DFT results

Task: estimate the r²SCAN+rVV10 result for NH4TlBr3 [P1].
Answer: nearest-neighbour N–H distance 1.02 Å, nearest-neighbour H–Br distance 2.35 Å and nearest-neighbour Tl–Br distance 2.59 Å

Task: estimate the r²SCAN+rVV10 shifted to the HSE06 gap result for LaLiK₂Br₆ [P2₁/c].
Answer: n_∞ 1.75, optical permittivity ε_opt 3.07, refractive index at 589 nm 1.78, birefringence in the long-wavelength limit 0.006, refractive-index anisotropy at 589 nm 0.006 and Abbe number 35

Task: estimate the r2SCAN meta-GGA result for NbAuS₃ [Cmcm].
Answer: elastic shear modulus 44.7 GPa, elastic modulus (E) 116 GPa, lateral contraction ratio ν 0.30, mass density 6.86 g/cm³, bulk modulus under hydrostatic loading 92.6 GPa and universal anisotropy 2.0

Task: estimate the r2SCAN meta-GGA result for SnInPd₄Sr₂ [P3̄m1].
Answer: CIELAB lightness L* 76, CIELAB a* -3, yellowness (b*) 12 and chroma in the CIE L*a*b* colour space 12

Task: estimate the r²SCAN+rVV10 result for Bi2RhS4Cl [C2/m].
Answer: bismuth electric field gradient (V_zz) -38.7 ×10²¹ V/m², asymmetry parameter η of the Bi EFG tensor 0.97, magnitude of the Bi quadrupole coupling constant 395 MHz, maximum bismuth nuclear quadrupole resonance (NQR) frequency 60.5 MHz, rhodium electric field gradient (V_zz) -5.24 ×10²¹ V/m² and asymmetry parameter η of the Rh EFG tensor 0.23

Q: What does r²SCAN+U give for MoTaCa₂O₆ [P2₁/c]?
A: The E_form is -3.10 eV/atom.

Task: estimate the r2SCAN meta-GGA result for SnGe(PO4)2 [C2/m].
Answer: elastic shear modulus 53.9 GPa, elastic modulus (E) 134 GPa, lateral contraction ratio ν 0.24, mass density 4.31 g/cm³, bulk modulus under hydrostatic loading 73.8 GPa and universal anisotropy 1.1

Task: estimate the r2SCAN meta-GGA result for FeCrNb₂ [P4/mmm].
Answer: worst-axis ρ_0λ 9.32 ×10⁻¹⁶ Ω m² and degree of transport spin polarisation -4 %

Q: What does r2SCAN meta-GGA give for HgAs₂O₆ [P3̄1m]?
A: The O 2p orbital occupancy per atom is 5.0 and the centre of gravity of the occupied O 2p states with respect to the top of the valence band is -2.97 eV.

Q: What does r2SCAN meta-GGA give for Ba2Ga3Al6 [P-62m]?
A: The average interband contribution to Im(ε) in the 800–2500 nm range is 34.

Q: What does r²SCAN+U give for SnIn₂MnO₆ [R3̄]?
A: The 15 component of the elastic stiffness tensor in Voigt notation is 1.0 GPa.

Task: estimate the r2SCAN meta-GGA result for NbTaTh₂N₆ [P2₁/c].
Answer: mean Th Bader volume 17.8 Å^3, mean Ta Bader volume 9.5 Å^3, mean Nb Bader volume 9.5 Å^3 and mean N Bader volume 12.8 Å^3